Computed values

We ran PBEsol on W2PN3 (Cm) and found that its theoretical band-gap energy is 0.62 eV.